First-principles data

B1 zirconium(III) nitride was studied in r²SCAN, where its DOS within ~0.2 eV of E_F equals 0.316 states/eV per atom and its mean carrier speed at the Fermi energy equals 10.69 10⁵ m/s.